Computed values

We ran DFT-PBE on CaCdF4 in P4/mmm ((100) biaxial strain, ε = -1.6%) and found that its harmonic average of the effective mass of holes over crystal directions is 2.015 m0, its energy difference ΔE with respect to the unstrained lattice is 3.365 meV atom⁻¹ and its ⟨σ∥⟩ (tension positive) is -2.144 GPa. When Zn2SSe in P3m1 is calculated with DFT-PBEsol, the harmonic average of the effective mass of holes over crystal directions is 0.318 m0. When HfPtSe4 in P2/m is calculated with vdW-DF2 (remark: doubtful: the gap is so narrow that the bands may be inverted), the harmonic average of the effective mass of holes over crystal directions is 0.428 m0. When potassium tetrachloropalladate(II) (K2PdCl4) in P4/mmm ((100) biaxial strain, ε = +3.6%) is calculated with DFT-PBEsol (remark: doubtful), the harmonic average of the effective mass of holes over crystal directions is 5.672 m0. When monoclinic sodium carbonate is calculated with RPBE (remark: doubtful), the harmonic average of the effective mass of holes over crystal directions is 3.284 m0. When AlB4N4P in Cm is calculated with DFT (LDA) (remark: doubtful), the harmonic average of the effective mass of holes over crystal directions is 0.450 m0. When SrBaHf2O6 in Fm-3m is calculated with DFT-PBE (remark: doubtful), the harmonic average of the effective mass of holes over crystal directions is 1.259 m0. We ran WC on rock-salt zinc oxide in Fm-3m and found that its harmonic average of the effective mass of holes over crystal directions is 0.732 m0. When ZnO (wurtzite, P63mc) is measured, the hole mass is 0.59 m_e. We ran DFT-PBEsol on GaAlAs2 in Cm (-1.6% biaxial strain in the (100) plane) and found that its harmonic average of the effective mass of holes over crystal directions is 0.188 m0, its energy difference ΔE with respect to the unstrained lattice is 6.217 meV atom⁻¹ and its ⟨σ∥⟩ (tension positive) is -2.741 GPa. When NaAuC2N2 in R-3 ((0001) plane strained biaxially by +1%, remaining dimensions unchanged) is calculated with DFT-r2SCAN (remark: doubtful), the harmonic average of the effective mass of holes over crystal directions is 0.459 m0. We ran PBE+D3(BJ) on WMoS3Se in P3m1 and found that its harmonic average of the effective mass of holes over crystal directions is 0.813 m0. We ran GLLB-SC on 2H-CuScO2 in P63/mmc (remark: doubtful) and found that its harmonic average of the effective mass of holes over crystal directions is 5.053 m0. We ran DFT-PBE on Cd3Zn2S5 in R3m (uniaxial strain ∥ [11-20]: -1%) and found that its harmonic average of the effective mass of holes over crystal directions is 0.382 m0, its energy difference ΔE with respect to the unstrained lattice is 0.522 meV atom⁻¹ and its uniaxial stress (+ tensile, − compressive) is -0.591 GPa. We ran DFT-r2SCAN on Na3TlF6 in Fm-3m (remark: doubtful) and found that its harmonic average of the effective mass of holes over crystal directions is 8.070 m0. We ran DFT-PBEsol on ferroelectric LiTaO3 in R3c (remark: doubtful) and found that its harmonic average of the effective mass of holes over crystal directions is 1.820 m0. When CaZn2P2 in P-3m1 ((0001) biaxial strain, ε = +2%) is calculated with DFT (LDA), the harmonic average of the effective mass of holes over crystal directions is 0.235 m0, the energy difference ΔE with respect to the unstrained lattice is 8.168 meV atom⁻¹ and the ⟨σ∥⟩ (tension positive) is 3.507 GPa.